r2SCAN+rVV10 run on C17H16BrNO3S (P-1) finished: ΔE_hull = 241 meV per atom, cohesive energy per atom = 4.93 eV/atom, density ρ = 1.71 g cm⁻³
DFT (r2SCAN) run on Ir3Ca2O8 (R-3m), 193Ir Mössbauer parameters finished: Ir isomer shift relative to Ir metal = -0.81 mm/s
r2SCAN+SOC run on Ga2ZnTeSe3 (P1) finished: SOC-induced split-off energy of the valence band = 0.52 eV, spin-splitting energy ΔE (VB) = 0.00 meV, valence-band spin-splitting constant = 0.12 eV Å, conduction-band spin splitting = 0.00 meV, linear spin-splitting coefficient of the conduction band = 0.20 eV Å
r2SCAN+rVV10 run on IrLa4Te3 (Cmmm) finished: mean atoms-in-molecules (AIM) basin volume for La = 23.8 Å^3, mean atoms-in-molecules (AIM) basin volume for Ir = 36.8 Å^3, mean atoms-in-molecules (AIM) basin volume for Te = 42.5 Å^3
r2SCAN+rVV10 run on caesium tetrachlorogallate (Pnma) finished: Cs 5p electron count per atom (filled states) = 6.0, mean energy of the filled cesium 5p states measured from the valence band edge = -5.53 eV, Ga 4s electron count per atom (filled states) = 0.8, mean energy of the filled gallium 4s states measured from the valence band edge = -7.35 eV, Ga 4p electron count per atom (filled states) = 1.5, Cl 3p electron count per atom (filled states) = 5.5
hybrid DFT (HSE06) run on WNa3F8 (C2/c) finished: magnitude of the largest W magnetic moment within atomic spheres = 0.50 μB
r2SCAN+rVV10 run on PdGa2Br8 (C2/m) finished: C44 = 3.7 GPa, C55 = 11.3 GPa, C66 = 4.2 GPa, C15 = 6.6 GPa, C25 = 0.0 GPa, C35 = 1.8 GPa
DFT (r2SCAN) run on CaScNi2Ge2 (P-3m1) finished: volume = 17 Å3/atom
r2SCAN+U+rVV10 run on CrPb2Cl6 (P2_1/c) finished: electric field gradient V_zz at Pb = -7.46 ×10²¹ V/m², η of the EFG at Pb = 0.85, electric field gradient V_zz at Cr = -4.83 ×10²¹ V/m², η of the EFG at Cr = 0.23, Cr quadrupolar coupling magnitude = 17.5 MHz, max. NQR freq. (Cr) = 8.85 MHz
hybrid DFT (HSE06) run on AuCuF6 (P2_1/c) finished: calculated E_gap = 1.2 eV
DFT (r2SCAN) run on FeMnP2 (Pmc2_1) finished: C44 = 154 GPa, C55 = 147 GPa, C66 = 134 GPa
r2SCAN+rVV10 run on TaLiFr2Te4 (Fddd) finished: Ta 5d electron count per atom (filled states) = 3.8, mean energy of the filled tantalum 5d states measured from the valence band edge = -2.03 eV, Te 5s electron count per atom (filled states) = 1.8, mean energy of the filled tellurium 5s states measured from the valence band edge = -10.18 eV, Te 5p electron count per atom (filled states) = 4.7, mean energy of the filled tellurium 5p states measured from the valence band edge = -1.59 eV